Simulation summary

According to ωB97X-D3(BJ), gaseous PtCl2(tmeda) (name: dichloro(tetramethylethylenediamine)platinum) has a Pt–Cl interatomic distance (central atom to ligand) of 2.283 angstrom, a Pt–N interatomic distance (central atom to ligand) of 2.105 angstrom, a ∠Cl–Pt–Cl of 92 °, a smallest Cl–Pt–N bond angle of 91 °, a maximum bond angle θ(Cl-Pt-N) of 176 ° and a ∠N–Pt–N of 86 °.

According to HSE06 on r²SCAN geometries, an O atom (bonded to 1 In and 2 Ga; to 2 In and 2 Ga without the defect; 2.91 Å from the defect) at an O vacancy (charge 0; the missing O was bonded to 2 In and 2 Ga; nearest metals In at 1.8 Å, Ga at 1.8 Å, In at 2.1 Å, Ga at 2.3 Å and Ga at 3.7 Å) in a-In-Ga-O (cation ratio In:Ga = 2:1) (remark: such values missed their lab check; a learned potential made the glass) has an electric quadrupole coupling constant C_Q of the O-17 nucleus of -3.78 MHz.

At the HSE06 level, a complex of a N-on-O substitution and a Hf-on-Si substitution in low quartz (O2Si) (charge +2, spin 1/2, about C1 symmetry, nucleus: O with 2 Si at 1.58 to 1.64 Å, 2.76 Å from the atom with the most spin) shows a site-projected net spin of p character (PAW sphere) of 0.017 electrons.

At the r²SCAN-D4//ωB97X-D3(BJ) level, the gas-phase dissociative electron attachment e⁻ + MgCp(SiH3) → Mg(SiH3)⁻ + Cp (remark: not checked against measurements) shows a thermochemical threshold at 0 K of 2.38 eV.

At the LC-ωPBE-D3(BJ)/SMD//B3LYP-D4 with no outer waters level, the aqueous conversion of [Mn(C6H6O7)(H2O)3] (octahedral, sextet, ligand bound by 1 alcohol OH and 2 carboxyl O, protonated at carboxyl O and coordinated alcohol O) to [Mn(C6H6O7)(H2O)4] (octahedral, sextet, ligand bound by 1 alcohol OH and 1 carboxyl O, protonated at carboxyl O and coordinated alcohol O) (balanced by liquid water; ligand, in any protonation state: citrate) (remark: not checked against measurements) shows a standard-state Gibbs free energy change (25 °C) of 14.2 kJ/mol.

According to rev-vdW-DF2, CH3OH adsorbed on Ir(111) precovered with 2.9 CH2CHCH2 per nm² (1.03 nm² cell) (remark: this method missed its lab check on clean surfaces; it binds differently on the clean surface) has a change in adsorbate binding energy from the clean surface (positive = weakened, negative = strengthened) of 0.20 eV.

At the HSE06 on r²SCAN geometries level, a Zn atom (bonded to 5 O at 1.93 to 2.24 Å) in a-In-Zn-O (cation ratio In:Zn = 2:1) (undefected host, quenched structure no. 7) (remark: such values missed their lab check; a learned potential made the glass) shows a ⁶⁷Zn quadrupole coupling constant (C_Q) of -22.4 MHz.

According to r²SCAN-D4/SMD//B3LYP-D4, the aqueous cleavage of the Si-N bond of SiCl(OH)2-NHSiH3 (a cluster model of nitride with leftover Cl) by F⁻ (1 M etchant, 3 more waters treated explicitly, associative channel) (remark: this method missed its lab check; the change with temperature is unreliable; ωB97M-V's Si-N barriers are far below those from measured etch rates) has a per-bond log10 TST rate (rate in s⁻¹) for 1 M etchant at T = 80 °C of 3.4.

According to r2SCAN, an In atom (bonded to 5 O; 2.47 Å from the defect) at an O vacancy (charge +2; the missing O was bonded to 4 In; nearest metals In at 2.2 Å, In at 2.4 Å, In at 2.5 Å, In at 2.8 Å and Zn at 3.3 Å) in In-Ga-Zn oxide (amorphous, 3:1:1 metal atomic ratio) (remark: such values missed their lab check, which had only other elements; a learned potential made the glass; includes a lasting rearrangement of the glass) has a ¹¹⁵In NQCC (C_Q) of 168 MHz and an asymmetry parameter η of the electric field gradient tensor of 0.56.

At the r²SCAN on PBEsol geometries level, titanium atoms randomly occupying nickel lattice sites in NiSi (space group No. 62) (3.1 defects per 100 lattice sites, i.e. 6% of the Ni sublattice) shows an approximate percentage of the projected density of states at E_F on Ni atoms of 69 %, an approximate percentage of the projected density of states at E_F on Si atoms of 17 % and an approximate percentage of the projected density of states at E_F on Ti atoms of 14 %.

According to BEEF-vdW on rev-vdW-DF2 geometries, an ordered monolayer of the thiol C10H5F17S (R-SH → RS* + ½ H2, R = 1H,1H,2H,2H-perfluorodecyl) on bare ZrN(100) (3.18 molecules per nm², 2 per cell) (remark: not checked against measurements) has an energy change per molecule on reaction of the gas with the uncoated surface (negative if energy is released) of -2.47 eV and a bare-substrate work function of 2.71 eV.

At the HSE06-D3(BJ)//r²SCAN+rVV10 level, the reaction O-TaCl4* + H2O → O-TaCl3(OH)* + HCl (co-reactant's ligand exchange; following O-H* + TaCl5 → O-TaCl4* + HCl; the grafted Ta is bonded to two O of the surface; one surface proton has also moved) on hydroxylated hexagonal La2O3(0001), with 10.0 OH per nm² (1.20 nm² cell) (remark: not checked against measurements; that state lies past the path's highest saddle) shows an adsorption energy before reaction (negative if bound) of -0.81 eV.

At the TASK level, vacant N site near the boundary between Al2O3 and Al0.25Ga0.75N(0001) (0.9 Å inside Al0.25Ga0.75N from its N-polar (000-1) interface with Al2O3 (interface 2), bonded to 1 Al and 3 Ga) (remark: one site in one model; the same calculation in HSE06 missed its lab check) shows an effective U for charge state +1 of 2.83 eV and an effective U for charge state 0 of 0.47 eV.

According to PBE0-D3(BJ) on r²SCAN+rVV10 geometries, the reaction Si-O + H2 → Si-H + H-O of one molecule with one Si-O bond in MgSiO3 in the amorphous state (at one 1.65 Å bond chosen for a low-energy saddle point, where the Si under attack has 4 O neighbours and the leaving O has 1 Si and 2 Mg, its other bonds lying at 93° and 113° to this one) (remark: not checked against measurements; a learned potential made the glass; the search is unsure in glasses with a metal) has a pre-reactive complex energy relative to the separated reactants (free molecule and empty glass) of 0.07 eV.

At the r²SCAN on HSE06 geometries level, Sc on Al's site next to a vacancy of Al in wurtzite AlN (space group P63mc) (charge -1, spin 1, about Cs symmetry, nucleus: Sc with 5 N at 1.96 to 2.73 Å, part of the defect, 4.32 Å from the atom with the most spin) shows a ∫(ρ↑ − ρ↓) dV over the atom's Voronoi cell of 0.007 electrons.

According to r²SCAN+rVV10, the band of the antisymmetric C-H stretch of CH3 bonded to N (mixed with the antisymmetric C-H stretch of CH3 bonded to Si; the higher in wavenumber of 2 such; 2 modes per cell) at the reacting site after the step SiMe2(NMe2)2 → SiMe2(NMe2)* + NMe2* on (0001)-oriented α-Al2O3 with a bare surface (A_cell = 1.4 nm²) (remark: not checked against measurements; other bonds also changed, which the equation doesn't show; the product may have lower forms) has an IR intensity per cell with the field normal to the surface of 0.1 km/mol.

According to HSE06, a complex of a H interstitial defect and a substitutional Au atom in Si (ground-state structure at each charge state q) has a ΔE_f (q = -1, E_F = E_VBM) at a hydrostatic volume change ΔV/V_0 = -1.5% of 45 meV, a ΔE_f (q = -1, E_F = E_VBM) at a hydrostatic volume change ΔV/V_0 = +1.5% of -46 meV, a formation energy shift for q = -1 at E_F = E_V under -2% in-plane biaxial strain on (001), energetically preferred orientation of -110 meV, a formation energy shift for q = -1 at E_F = E_V under +2% in-plane biaxial strain on (001), energetically preferred orientation of -322 meV, a change in defect formation energy at -1% strain under uniaxial stress along [110] for charge state -1, most favorable orientation, Fermi level at the VBM of -98 meV and a change in defect formation energy at +1% strain under uniaxial stress along [110] for charge state -1, most favorable orientation, Fermi level at the VBM of -119 meV.

At the r²SCAN with HSE06 band edges level, a S-on-O substitution in ferroelectric orthorhombic HfO2 (substitutional site 4a, first coordination shell 3 × Hf and 1 × O, average site-to-neighbour distance 2.21 Å) (remark: a further charge may be stable) shows a highest stable charge state of 6 e.

According to r²SCAN+rVV10, a parallel MoSi2N4 bilayer sliding from AbBcBbA BcCaCcB to AbBcBbA CaAbAaC stacking (+4% in-plane biaxial strain, sites labeled bottom to top, uppercase for anions and lowercase for cations) (remark: not checked against measurements) has a unit-cell parameter frozen at the single-layer value for the imposed strain of 3.007 angstrom, a change in the potential step ΔV = V(vacuum above) − V(vacuum below) of -400.0 mV, a switchable vertical polarization in 2D (half the absolute difference in areal dipole density between the two states) of 1.771 pC/m, a layer-layer binding energy of 26.65 meV Å⁻², a potential energy barrier for sliding one layer over the other of 17.11 meV per unit cell and a sliding barrier per area ΔE/A of 2.185 meV Å⁻².

According to r²SCAN-D4//ωB97X-D3(BJ), the gas-phase silylation Al(CH3)3 + Si2Cl6 → Al(SiCl3)(CH3)2 + SiCl3CH3 (remark: not checked against measurements) has a singlet TS enthalpy relative to isolated reactants (T = 298 K) of 83.9 kJ/mol.

According to HSE06, Ge on Y's site next to interstitial H in cubic Y2O3 (space group Ia-3) (in its lowest form at each charge) (remark: not checked against measurements) has a formation energy change ΔE_form of the defect in charge state 0 for a -1.5% hydrostatic change in cell volume of 102 meV, a formation energy change ΔE_form of the defect in charge state 0 for a +1.5% hydrostatic change in cell volume of -110 meV, an E_f(ε) − E_f(0) for charge state q = 0, biaxial strain ε = -2% in the (001) plane, most favorable orientation of 11 meV, an E_f(ε) − E_f(0) for charge state q = 0, biaxial strain ε = +2% in the (001) plane, most favorable orientation of -226 meV, a ΔE_form (-1% strain, uniaxial stress ∥ [110], q = 0, most stable orientation) of -10 meV and a ΔE_form (+1% strain, uniaxial stress ∥ [110], q = 0, most stable orientation) of -48 meV.

At the r²SCAN+rVV10 level, rock salt-type GaN:Sr,Sn (4.17% Sr, 4.17% Sn, relative to all cations) (zero stress, one Ga44Sr2Sn2N48 special quasirandom structure (SQS)) (remark: not checked against measurements) shows a lattice constant a of 4.283 angstrom.

According to r²SCAN on HSE06 geometries, F on O's site next to N on O's site in monoclinic ZrO2 (space group P21/c) (charge +1, spin 1/2, on the O site with 3 Zr at a mean 2.09 Å and the O site with 3 Zr at a mean 2.09 Å, about C1 symmetry, nucleus: Zr with 5 O at 2.05 to 2.22 Å, 1 N at 2.13 Å and 1 F at 2.35 Å, 2.13 Å from the atom with the most spin) (remark: this charge is never the stable one; the sign means little, as η is near 1) has a ⁹¹Zr quadrupole coupling constant C_Q of -40.0 MHz.

At the optB86b-vdW on r²SCAN geometries level, a Nb-on-Si substitution in RhSi (space group No. 62) (remark: not checked against measurements) shows a solution energy of Nb relative to bulk Nb and bulk Si of 2.28 eV.